DFT results

CuPd3 (I4/mmm), neutral vacant Pd site (site 1 of 2), 32-site supercell, μ_Cu at the Cu-rich limit by r²SCAN (remark: doubtful: it includes the strain energy of another functional's geometry) → E_form 1.06 eV
wurtzite silicon carbide (10-10) surface, d_slab = 8.0 Å, hydrogen termination by r²SCAN → IP 5.16 eV
GeSb2Se4 (R3m), 2D form, 2-layer by LDA → cleavage energy Ecl 0.38 J m-2
CaSr3HF7 (Amm2), neutral interstitial Ca, 24-atom supercell, elemental reference states by PW91 (remark: doubtful: it includes the strain energy of another functional's geometry) → E_form 4.11 eV
silver(II,III) oxide (Ag3O4) (P21/c), (010) surface plane, t_film = 13.8 Å by PBE → average DOS within approximately ±0.2 eV of the Fermi level 0.575 states/eV per atom
LuNbO4 (P21) by PBE (remark: doubtful) → hole conductivity effective mass (directional harmonic mean) 2.239 m₀
ordered Cs0.25K0.75Cl (Im-3m) by PBE → ε(0) 16.2
antimony(III) telluride (Sb2Te3) (R-3m), 2D form, 1 ML by PBE+D3 → cleavage energy Ecl 0.36 J m-2
NaCrSe2 (R-3m), (11-20) surface, 7.3 Å film by PBE → IP 4.12 eV
KHS (P21/m), (010) surface, 7.3 Å film by PBEsol → calculated band-gap energy 3.07 eV
VTiO4 (Cmmm) by r²SCAN → total magnetic moment per atom 0.17 μB per atom
V2Nb2TaN5 (P3m1), vanadium-site Cr (site 2 of 2), 16.7% Cr doping by PBEsol (remark: doubtful: the average over energy may be far from the value at the Fermi level itself, and can even change the other way) → average DOS within approximately ±0.4 eV of the Fermi level 0.188 states/eV per atom
SnPtS2Se2 (Pm), sheet, 3 layers by PBE+D3(BJ) → effective mass of electrons 0.91 m₀
MnP-type NiSi (Pnma), (001) surface, 11.3 Å film by r²SCAN → surface formation energy 2.10 J m-2
ZnMg5O6 (C2/m) by RPBE (remark: doubtful: it includes the strain energy of another functional's geometry) → heat of formation -2.38 eV atom⁻¹
stranskiite (Zn2CuAs2O8), (001) surface plane, t_film = 18.8 Å by PBEsol+U → maximum site-projected spin moment 0.677 μB
B4N3As (Pmm2) by PBE → average DOS within approximately ±0.4 eV of the Fermi level 0.024 states/eV per atom
Co3RhSi4 (R3), Si-site As (next to 6 Co, 1 Rh and 6 Si), on 1 of 16 sublattice sites by PBE → energy of substitution 1.36 eV
PdPtSi2 (001) surface (P21/m), t_film = 18.2 Å by PBE → mean nearest-neighbour (NN) spacing 2.442 Å, slab thickness between the outermost nuclei 17.09 Å, closest atom–atom distance 2.405 Å
scandium nitride (ScN), (001) slab, ~14 Å thick by HSE03 → IP 3.95 eV
ZrOSe (001) surface (P213), t_film = 8.7 Å by PBEsol → surface formation energy 1.22 J m-2
rock-salt HfC (Fm-3m), (001) surface, 16.3 Å film by PBE → average DOS within approximately ±0.2 eV of the Fermi level 0.124 states/eV per atom
PtMoSe3Te (P3m1), I substituting for Te, 1 in 4 by r2SCAN+rVV10 (remark: doubtful: it includes the strain energy of another functional's geometry) → energy of substitution 0.59 eV
potassium niobate (KNbO3) (P4mm), neutral vacant K site, 30-atom supercell, elemental reference states by r2SCAN+D3(BJ) (remark: doubtful: it includes the strain energy of another functional's geometry) → E_form 5.34 eV